Simulation summary

| compound | case | theory | remark | IAO partial charge on Zn in the ground state [e] |
|---|---|---|---|---|
| a-Al₂O₃/a-InGaZnO₄ stack | Zn atom (bonded to 3 O at 1.84 to 1.99 Å; 4.0 Å from the defect's centre; 0.4 Å into the amorphous InGaZnO4 from the interface) at N on O's site with added H (charge +5; spin moment 1 μB; 3.7 Å into the amorphous InGaZnO4 from the interface) in a stack | HSE | one small model of the interface; includes a wider rearrangement of the stack; an unsure alignment; atoms move off their sites | 1.53 |